Computed values

sX-LDA run on Ca2SCl2 in R-3m, rhombohedral, 2D sheet, 1L finished: conduction band minimum below the vacuum level = 3.31 eV
r2SCAN+D3(BJ)-ATM+SOC run on Cu4Hf3Sn4 in I-42m, tetragonal, neutral V_Hf (site 2 of 2), 33 atoms per supercell, pure elements as reference (remark: doubtful: it includes the strain energy of another functional's geometry) finished: E_form = 3.04 eV
HSE06 hybrid DFT run on ScZn3GaO6 in R3m, rhombohedral, neutral V_O (site 3 of 6), 33 atoms per supercell, pure elements as reference finished: E_form = 4.46 eV
r2SCAN meta-GGA run on BaY2Ag3 in P4/mmm, (110) surface, 7.9 Å film finished: mean density of states in a window of roughly ±0.2 eV centred on E_F = 1.018 states/eV per atom
PBEsol+DMFT run on MgFe2 in Fd-3m, Pb substituting for Mg, 1 in 8 finished: largest paramagnetic-state d-shell local moment at long times = 1.422 μ_B, max. d-shell μ_inst = 2.153 μ_B
mBEEF run on ScHfNi(001) slab in Pnma, orthorhombic, d_slab = 3.8 Å finished: calculated bandgap = 0.00 eV
rVV10 run on In2TeS in R3m finished: bulk modulus K = 27 GPa
TM run on CaAuAl2(001) slab in Cmcm, orthorhombic, d_slab = 10.5 Å (remark: doubtful: it includes the strain energy of another functional's geometry) finished: surface energy = 1.55 J m⁻²
GGA-PBEsol run on IrCoPt in I4mm, tetragonal, Au_Ir, 1-in-18 replacement (remark: doubtful) finished: net spin magnetic moment per cell = 0.159 μ_B
SevenNet-0+D3(BJ) (machine-learned potential) run on Rb2HOCl(010) slab in P21/m, monoclinic, d_slab = 8.8 Å finished: surface energy = 0.33 J m⁻²
HSE06+D3(BJ) run on In2Sb2Se3Te3 in P1, S substituting for Te (site 3 of 3), 1 in 9 (remark: doubtful: the cells may differ in a second way, such as a distortion that only some of them made, so their differences needn't come from the stated change) finished: mean density of states in a window of roughly ±0.4 eV centred on E_F = 0.062 states/eV per atom
MS0 run on Cd3HgMg2O6 in P1, triclinic (remark: doubtful: it includes the strain energy of another functional's geometry) finished: formation energy = -1.51 eV per atom
r2SCAN meta-GGA run on MgRhCuSn in F-43m, In substituting for Sn, 25% In finished: unit-cell parameter a = 6.306 Å, average distance from the dopant site to its 8 nearest neighbors = 2.747 Å, ΔV/V (per-atom volumes) = -0.077 %
r2SCAN+rVV10 run on Y2Pd3RhGe4 in C222, orthorhombic, Co_Pd (4-fold site), 1-in-9 replacement (remark: doubtful: it includes the strain energy of another functional's geometry) finished: substitution energy E_sub = 0.61 eV
GGA-PBEsol run on Ti4Ag3Au5 in Imm2, orthorhombic finished: calculated bandgap = 0.00 eV
GGA-PBEsol run on Heusler ScCu2Ga(110) slab, d_slab = 10.8 Å finished: mean density of states in a window of roughly ±0.2 eV centred on E_F = 0.501 states/eV per atom